[PET-MAD] skutterudite-type NiSb3(100) slab: adsorption energy of intact CH4 from a machine-learned potential, with geometries optimized by the same potential = -0.21 eV
[PET-MAD] Gd2Mo4O15(1-10) slab (P-1, No. 2): adsorption energy of intact CH4 from a machine-learned potential, with geometries optimized by the same potential = -0.53 eV
[PET-MAD] L12 MnPt3(111) slab (Pm-3m, No. 221): adsorption energy of intact CH4 from a machine-learned potential, with geometries optimized by the same potential = -0.24 eV
[PET-MAD] CrCoPt2 (P4/mmm), (111) surface: adsorption energy of intact CH4 from a machine-learned potential, with geometries optimized by the same potential = -0.27 eV